Crystal	Symmetry	Case	Theory	Remark	Result
zirconium diselenide	P2$_{1}$/c	point defect $\mathrm{Nb_{Zr}}$, with 12.5% niobium	GGA-PBEsol	doubtful: the moment doesn't fit the electron count, so bands are partly filled on this k-mesh	total magnetic moment per cell 0.852 μB; maximum atom-resolved spin moment 0.413 μB
ordered Hf$_{0.75}$Zr$_{0.25}$O$_{2}$	Pmm2	point defect $\mathrm{N_{O}}$ (site 6 of 6), on 1 of 16 sublattice sites	GGA-PBE	-	total magnetic moment per cell 1 μB; maximum atom-resolved spin moment 0.432 μB
tungsten trioxide	Pm$\bar{3}$m	neutral point defect $\mathrm{H_{i}}$, cell size N$_{atoms}$ = 32	vdW-DF-C09	-	total magnetic moment per cell 0.961 μB; maximum atom-resolved spin moment 0.819 μB
selenium monosulfide	P2	point defect $\mathrm{Sb_{S}}$ (next to 1 S and 1 Se), with 8.33% antimony	PBE+D3(BJ)	doubtful	total magnetic moment per cell 0.315 μB; maximum atom-resolved spin moment 0.072 μB
MoVS$_{3}$Se	P3m1	point defect $\mathrm{P_{Se}}$, on 1 of 4 sublattice sites	vdW-DF2	doubtful	total magnetic moment per cell 3.269 μB
ordered GaSe$_{0.5}$S$_{0.5}$	P3m1	point defect $\mathrm{Si_{Ga}}$ (site 4 of 4), on 1 of 16 sublattice sites	PBE+D3	doubtful	total magnetic moment per cell 0.323 μB; maximum atom-resolved spin moment 0.063 μB
BaSrScTaO6	F-43m	Pb substituting for Sc, 1 in 4	GGA-PBE	doubtful	total magnetic moment per cell 0.404 μB; maximum atom-resolved spin moment 0.135 μB
LiGaSSe	Pmn21	As substituting for Se, 25% As	r²SCAN	doubtful: the moment doesn't fit the electron count, so bands are partly filled on this k-mesh	total magnetic moment per cell 0.500 μB; maximum atom-resolved spin moment 0.188 μB
cubic zinc sulfide	-	point defect $\mathrm{N_{S}}$, with 25% nitrogen	rSCAN	doubtful	total magnetic moment per cell 0.310 μB; maximum atom-resolved spin moment 0.041 μB
gallium phosphide	P3m1	point defect $\mathrm{Ge_{P}}$, on 1 of 18 sublattice sites	LDA	doubtful	total magnetic moment per cell 0.000 μB; maximum atom-resolved spin moment 0.000 μB
HfTi$_{2}$Si$_{3}$C$_{6}$	P31m	point defect $\mathrm{B_{C}}$ (next to 3 Si and 1 Ti), with 16.7% boron	RPBE	doubtful: the moment doesn't fit the electron count, so bands are partly filled on this k-mesh	total magnetic moment per cell 0.570 μB; maximum atom-resolved spin moment 0.123 μB
beta-gallium(III) selenide	-	point defect $\mathrm{Pb_{Ga}}$ (site 2 of 2), on 1 of 12 sublattice sites	GGA-PBE	doubtful: the moment doesn't fit the electron count, so bands are partly filled on this k-mesh	total magnetic moment per cell 0.653 μB; maximum atom-resolved spin moment 0.073 μB
LiNbO3-type lithium tantalate	-	neutral point defect $\mathrm{Ta_{Li}}$, cell size N$_{atoms}$ = 40	GGA-PBEsol	-	total magnetic moment per cell 2 μB
Cs$_{3}$TaO$_{8}$	I$\bar{4}$2m	point defect $\mathrm{Cl_{O}}$ (site 1 of 2), on 1 of 16 sublattice sites	r²SCAN	-	total magnetic moment per cell 1 μB; maximum atom-resolved spin moment 0.443 μB
GeSi5N8	I-4	Sb substituting for Si (site 2 of 2), 1 in 10	GGA-PBE	doubtful: the moment doesn't fit the electron count, so bands are partly filled on this k-mesh	total magnetic moment per cell 0.778 μB; maximum atom-resolved spin moment 0.130 μB
hafnium silicate	F$\bar{4}$3m	neutral point defect $\mathrm{V_{Hf}}$, cell size N$_{atoms}$ = 24	GGA-PBEsol	-	total magnetic moment per cell 4 μB; maximum atom-resolved spin moment 0.607 μB
Na$_{2}$PS$_{3}$	C2/m	neutral point defect $\mathrm{P_{i}}$, cell size N$_{atoms}$ = 36	PBE+D3	-	total magnetic moment per cell 1 μB; maximum atom-resolved spin moment 0.602 μB
potassium tetrachloropalladate(II)	P4/mmm	point defect $\mathrm{Sb_{Pd}}$, on 1 of 4 sublattice sites	GGA-PBEsol	-	total magnetic moment per cell 0.999 μB; maximum atom-resolved spin moment 0.314 μB
MgCd3Zn4O8	Cm	Cu substituting for Zn (site 1 of 3), 25% Cu	PW91	-	total magnetic moment per cell 1 μB; maximum atom-resolved spin moment 0.557 μB
La3CuGeSe7	P63	neutral Ge-on-Se antisite (site 2 of 3), 24-atom cell	vdW-DF-C09	doubtful: the moment doesn't fit the electron count, so bands are partly filled on this k-mesh	total magnetic moment per cell 1.333 μB; maximum atom-resolved spin moment 0.499 μB
CuAu-ordered Ga$_{0.5}$Al$_{0.5}$N	-	neutral point defect $\mathrm{V_{N}}$, cell size N$_{atoms}$ = 32	LAK	-	total magnetic moment per cell 1 μB; maximum atom-resolved spin moment 0.167 μB
cubic perovskite potassium tantalate	-	point defect $\mathrm{N_{O}}$, with 4.17% nitrogen	r²SCAN	-	total magnetic moment per cell 1 μB; maximum atom-resolved spin moment 0.599 μB
H$_{4}$FeO$_{2}$Cl$_{2}$	C2/m	neutral point defect $\mathrm{V_{O}}$, cell size N$_{atoms}$ = 36	GGA-PBE	-	total magnetic moment per cell 16 μB; maximum atom-resolved spin moment 3.585 μB
sodium tetrafluoroaurate	I4/mcm	neutral point defect $\mathrm{Na_{i}}$, cell size N$_{atoms}$ = 24	r²SCAN	doubtful: the moment doesn't fit the electron count, so bands are partly filled on this k-mesh	total magnetic moment per cell 0.665 μB; maximum atom-resolved spin moment 0.162 μB